{"compound": "Ge(001)-(2×1):Cl surface (termination intact outside the sites involved)", "system": "band of the Ge-H stretch of GeH bonded to three Ge (one mode per cell) at the reacting site after the step SiH4(g) → SiH3* + H* (at the two atoms of one dimer (bare Ge and bare Ge)), in-plane cell area of 2.6 nm²", "method": "rev-vdW-DF2", "remark": "the product may have lower forms", "mean internuclear distance r of the bonds taking part in the stretch [Å]": 1.550}
{"compound": "atomic nitrogen on the aluminum/cobalt-terminated CoAl(110) surface precovered with iodine at 3.3 atoms/nm²", "system": "in-plane cell area 0.91 nm²", "method": "rev-vdW-DF2", "total net Bader charge summed over the adsorbate atoms [e]": -1.63, "work function shift upon adsorption [eV]": -0.09, "highest harmonic vibrational frequency of the adsorbate [cm⁻¹]": 785}